{"formula": "Ag₄SrSb₂", "sg": "R3̄m, No. 166", "case": "on the lattice of Ag4SrAs2", "xc": "HSE06", "DOS near EF (about ±0.2 eV) [states/eV per atom]": 0.133}
{"formula": "niobium monoxide", "sg": "P4/nmm, No. 129", "case": "on the lattice of VO", "xc": "HSE06", "DOS near EF (about ±0.2 eV) [states/eV per atom]": 0.262, "avg. Fermi velocity vF [10⁵ m/s]": 9.353}
{"formula": "Hf₂AlC", "sg": "R3̄m, No. 166", "xc": "PBEsol", "DOS near EF (about ±0.2 eV) [states/eV per atom]": 0.289, "avg. Fermi velocity vF [10⁵ m/s]": 5.455, "Hill shear modulus [GPa]": 95.26, "VRH-averaged elastic modulus E [GPa]": 232.6, "C11 [GPa]": 300.9, "C12 [GPa]": 59.03}
{"formula": "Au₃In", "sg": "P4/mmm, No. 123", "xc": "BEEF-vdW", "DOS near EF (about ±0.2 eV) [states/eV per atom]": 0.376, "avg. Fermi velocity vF [10⁵ m/s]": 10.17}
{"formula": "CaAu₂Ga₃", "sg": "P6/mmm, No. 191", "xc": "PBEsol", "DOS near EF (about ±0.2 eV) [states/eV per atom]": 0.301, "Drude plasma energy ħω_p averaged over directions [eV]": 6.683, "intraband plasma frequency ωp (E ∥ ab) [eV]": 6.493, "Drude ħω_p (c-axis component) [eV]": 7.047, "directionally averaged resistivity–mean free path product [10⁻¹⁶ Ω m²]": 11.86, "bulk resistivity × MFP, basal plane [10⁻¹⁶ Ω m²]": 11.83}
{"formula": "Ti₂SiN", "sg": "R3m, No. 160", "xc": "HSE06", "DOS near EF (about ±0.2 eV) [states/eV per atom]": 0.230, "avg. Fermi velocity vF [10⁵ m/s]": 7.145}
{"formula": "InZn", "sg": "I41/amd", "case": "on the lattice of InSn", "xc": "HSE06", "DOS near EF (about ±0.2 eV) [states/eV per atom]": 0.468, "avg. Fermi velocity vF [10⁵ m/s]": 12.94}
{"formula": "SrRhP", "sg": "P6̄m2, No. 187", "xc": "PBEsol", "DOS near EF (about ±0.2 eV) [states/eV per atom]": 0.849}
{"formula": "LaPt₂Mg₂", "sg": "P4/mmm, No. 123", "xc": "r²SCAN", "DOS near EF (about ±0.2 eV) [states/eV per atom]": 0.486, "Drude plasma energy ħω_p averaged over directions [eV]": 4.633, "intraband plasma frequency ωp (E ∥ ab) [eV]": 4.939, "Drude ħω_p (c-axis component) [eV]": 3.951, "directionally averaged resistivity–mean free path product [10⁻¹⁶ Ω m²]": 14.21, "bulk resistivity × MFP, basal plane [10⁻¹⁶ Ω m²]": 12.65}
{"formula": "Zr₅Al", "sg": "Cmmm, No. 65", "xc": "HSE06", "DOS near EF (about ±0.2 eV) [states/eV per atom]": 0.849, "Hill shear modulus [GPa]": 43.21, "VRH-averaged elastic modulus E [GPa]": 113.2, "Poisson's ratio (Voigt–Reuss–Hill average)": 0.309, "aggregate compressional wave velocity VP [km/s]": 5.053, "polycrystalline transverse sound velocity [km/s]": 2.654}
{"formula": "Ca₂CuSi", "sg": "Amm2, No. 38", "case": "on the lattice of Ca2IrSi", "xc": "rev-vdW-DF2", "DOS near EF (about ±0.2 eV) [states/eV per atom]": 0.757, "avg. Fermi velocity vF [10⁵ m/s]": 3.447}
{"formula": "Ag₂MnPbS₄", "sg": "I4̄2m, No. 121", "xc": "r²SCAN", "DOS near EF (about ±0.2 eV) [states/eV per atom]": 0.419, "spin polarisation in the vicinity of the Fermi level [%]": 69.61, "maximum spin magnetic moment on a single atom [μB]": 3.636}
{"formula": "AgGeBi", "sg": "P3m1, No. 156", "xc": "PBEsol", "DOS near EF (about ±0.2 eV) [states/eV per atom]": 0.422, "avg. Fermi velocity vF [10⁵ m/s]": 8.543}
{"formula": "HfTa2N", "sg": "P4/nmm", "xc": "HSE06", "DOS near EF (about ±0.2 eV) [states/eV per atom]": 0.492}
{"formula": "W₂NbSb", "sg": "P4₂/mmc, No. 131", "xc": "SCAN", "DOS near EF (about ±0.2 eV) [states/eV per atom]": 0.511}
{"formula": "MgLaCu₂", "sg": "Fm3̄m, No. 225", "case": "+3.6% biaxial strain in the (111) plane", "xc": "LDA", "DOS near EF (about ±0.2 eV) [states/eV per atom]": 0.711, "avg. Fermi velocity vF [10⁵ m/s]": 4.142, "average in-plane stress (σxx + σyy)/2 (tensile > 0) [GPa]": 3.221}
{"formula": "AuSn", "sg": "Fddd", "xc": "WC", "DOS near EF (about ±0.2 eV) [states/eV per atom]": 0.465, "energy relative to the P63/mmc phase [meV atom⁻¹]": 25.29}
{"formula": "BaSrCa₂Li", "sg": "P4/mmm, No. 123", "xc": "r²SCAN", "DOS near EF (about ±0.2 eV) [states/eV per atom]": 1.298, "Drude plasma energy ħω_p averaged over directions [eV]": 2.441, "intraband plasma frequency ωp (E ∥ ab) [eV]": 2.287, "Drude ħω_p (c-axis component) [eV]": 2.724, "directionally averaged resistivity–mean free path product [10⁻¹⁶ Ω m²]": 26.68, "bulk resistivity × MFP, basal plane [10⁻¹⁶ Ω m²]": 30.67}
{"formula": "Nb₅Fe", "sg": "P4/mmm, No. 123", "case": "+1.6% biaxial strain in the (001) plane, other dimensions held", "xc": "r²SCAN+rVV10", "DOS near EF (about ±0.2 eV) [states/eV per atom]": 1.061, "spin polarisation in the vicinity of the Fermi level [%]": 7.74, "maximum spin magnetic moment on a single atom [μB]": 2.238, "ΔE vs. the undeformed cell [meV atom⁻¹]": 9.898, "average in-plane stress (σxx + σyy)/2 (tensile > 0) [GPa]": 5.696}
{"formula": "antiperovskite Co₃ZnC", "xc": "LDA", "DOS near EF (about ±0.2 eV) [states/eV per atom]": 0.933, "spin polarisation in the vicinity of the Fermi level [%]": -35.61, "maximum spin magnetic moment on a single atom [μB]": 0.307}
{"formula": "TbSF", "sg": "P4/nmm, No. 129", "xc": "PBEsol+SOC", "DOS near EF (about ±0.2 eV) [states/eV per atom]": 2.398, "maximum spin magnetic moment on a single atom [μB]": 5.732, "maximum absolute site-resolved orbital moment m_orb [μB]": 1.749}
{"formula": "LaPdAu₂", "sg": "R3m, No. 160", "xc": "MN12-L", "DOS near EF (about ±0.2 eV) [states/eV per atom]": 0.408, "avg. Fermi velocity vF [10⁵ m/s]": 5.309}
{"formula": "TiNb₂Mo₃", "sg": "P4/mmm, No. 123", "xc": "OFR2", "DOS near EF (about ±0.2 eV) [states/eV per atom]": 1.135}
{"formula": "V₇Ge", "sg": "Pm3̄, No. 200", "xc": "r²SCAN", "DOS near EF (about ±0.2 eV) [states/eV per atom]": 0.873, "Hill shear modulus [GPa]": 92.40, "VRH-averaged elastic modulus E [GPa]": 239.2, "C11 [GPa]": 316.0, "C12 [GPa]": 132.6, "C44 [GPa]": 92.87}
{"formula": "Zn₂Pt₅Cu", "sg": "I4/mmm, No. 139", "xc": "r²SCAN+SOC", "remark": "doubtful", "DOS near EF (about ±0.2 eV) [states/eV per atom]": 0.535}
{"formula": "HfSnS2Te2", "sg": "P3m1", "xc": "r²SCAN+rVV10", "DOS near EF (about ±0.2 eV) [states/eV per atom]": 0.446, "C11 [GPa]": 58.48, "C12 [GPa]": 52.68, "C13 [GPa]": 16.09, "C33 [GPa]": 29.41, "C44 [GPa]": -31.48}
{"formula": "ZrTaGa", "sg": "Imma, No. 74", "xc": "WC", "DOS near EF (about ±0.2 eV) [states/eV per atom]": 0.788}
{"formula": "TaVNi₆", "sg": "Cmmm, No. 65", "xc": "BEEF-vdW", "DOS near EF (about ±0.2 eV) [states/eV per atom]": 0.587}
{"formula": "Sr₂NbO₄", "sg": "I4/mmm, No. 139", "xc": "OFR2", "DOS near EF (about ±0.2 eV) [states/eV per atom]": 0.413}
{"formula": "Ir7Sn", "sg": "Fm-3m", "xc": "PBEsol", "DOS near EF (about ±0.2 eV) [states/eV per atom]": 0.789, "Hill shear modulus [GPa]": 183.0, "VRH-averaged elastic modulus E [GPa]": 465.0, "C11 [GPa]": 533.5, "C12 [GPa]": 239.2, "C44 [GPa]": 211.8}
{"formula": "ordered Hf₀.₂₅Zr₀.₇₅N", "sg": "Pm3̄m, No. 221", "xc": "HSE06", "DOS near EF (about ±0.2 eV) [states/eV per atom]": 0.257}
{"formula": "ZnFe₇N₂", "sg": "I4/mmm, No. 139", "xc": "PBEsol", "DOS near EF (about ±0.2 eV) [states/eV per atom]": 0.920, "spin polarisation in the vicinity of the Fermi level [%]": -40.97, "Hill shear modulus [GPa]": 68.85, "VRH-averaged elastic modulus E [GPa]": 184.3, "C11 [GPa]": 291.1, "C12 [GPa]": 156.5}